Simulation summary

* monoclinic β-Ga2O3 (C2/m) with 1.67% of the Ga atoms replaced by P (6.3×10²⁰ cm⁻³), periodic array of neutral dopants, site beside 4 O, at the undoped r2SCAN lattice, site symmetry m, no spin-orbit coupling: LAK on r²SCAN geometries (remark: not checked against measurements) dopant scattering potential for electrons (rms matrix element times cell volume, between states 0.56 Å⁻¹ apart and 0.92 eV from the band edge) 9 eV Å³
* InP (space group F-43m) doped with 6.1×10²⁰ cm⁻³ Al occupying 3.12% of the In sublattice, periodic array of neutral dopants, at the undoped r2SCAN+rVV10 lattice, no spin-orbit coupling: TASK on r²SCAN geometries (remark: not checked against measurements) dopant scattering potential for electrons (rms matrix element times cell volume, between states 0.93 Å⁻¹ apart and 0.90 eV from the band edge) 31 eV Å³